DFT results

formula  space group  system  functional  remark  result
uncovered (111) face of copper  -  surface Cu atom (bonded to 9 Cu, and to N of the adsorbate; 0.3 Å above the adsorbate-free surface's top heavy atom) beside intact adsorbed trimethyl(pyrrolidino)silane, areal coverage of 0.67 per square nanometer  r²SCAN on r²SCAN+rVV10 geometries  -  Bader charge of Cu (ground state) 0.14 e; Bader charge of Cu (with the core hole, counting its charge) 0.63 e
monoclinic HfO2  P21/c  Y on Hf's site next to interstitial Cu, charge -2, atom: Cu with 4 O at 1.94 to 2.47 Å and 5 Hf at 2.55 to 2.82 Å, part of the defect  r²SCAN  -  Bader charge of Cu (ground state) -0.04 e
bare Cu₂O (111) substrate  -  surface Cu atom (bonded to H and O, and to Si of the adsorbate; 0.6 Å below the adsorbate-free surface's top heavy atom; one of 2 alike) beside reacted Si2H6 (split into SiH3 (on Cu and O) and SiH3 (on Cu)), areal coverage of 0.81 per square nanometer  r²SCAN on r²SCAN+rVV10 geometries  another termination may be more stable; the surface is metastable, as it has a lower form; includes a rearrangement of the slab; other products may be lower  Bader charge of Cu (ground state) 0.35 e; Bader charge of Cu (with the core hole, counting its charge) 0.91 e; range of the initial-state Cu 2p3/2 shifts over the like atoms (highest less lowest) 0.06 eV
TiSi  Pnma  Cu migration by the interstitial mechanism, axes b < c < a  r²SCAN  -  Bader charge of Cu (in the lowest state) -0.87 e; magnetic moment of Cu (in the lowest state) 0 μB; relaxation volume (in the lowest state) 14.8 Å³; shortest Cu-Ti distance (in the lowest state) 2.30 Å; shortest Cu-Si distance (in the lowest state) 2.32 Å
Mo₃Si  Pm3̄n  copper interstitial  r²SCAN  -  Bader charge of Cu -0.87 e; magnetic moment of Cu 0 μB; relaxation volume 18.3 Å³; shortest Cu-Si distance 2.05 Å; shortest Cu-Mo distance 2.25 Å